Computed values

According to HSE06-D3(BJ)//r2SCAN+rVV10, the etch step (*O)3Si(OCH3) + HF(g) + H2O(g) → (*O)2SiF(OCH3) + *OH + H2O(g) (HF breaking the Si-O back bond, with H2O as the proton's relay) on α-cristobalite SiO₂(101) surface with 4.9 single silanols/nm² (1.63 nm² slab model) (remark: not checked against measurements) has a simultaneous adsorption energy of both reactant molecules (below zero when bound) of -1.37 eV, a ΣE(isolated products) − ΣE(isolated reactants) of 0.39 eV and a reaction energy E_rxn (separated reactants to separated products, best of the sites sampled) of -0.38 eV. At the r2SCAN+rVV10 level, the etch step (*Si)2(*SiH)Si(OH) + HF(g) + H2O(g) → (*Si)2(*SiH)SiF + H2O(g) + H2O(g) (HF replacing OH, with H2O as the proton's relay) on Si(100)-(2×1), with one OH and one H on each dimer, and every OH on the same side of the row (1.18 nm² cell) (remark: not checked against measurements) shows a joint adsorption energy of both molecules prior to reaction, with negative values for bound states of -1.49 eV, an energy change of reaction, separated reactants to products after desorption of -0.35 eV, a reaction energy from the separated reactants to the adsorbed products, before desorption of -1.19 eV and an E_des of both gaseous products of 0.84 eV.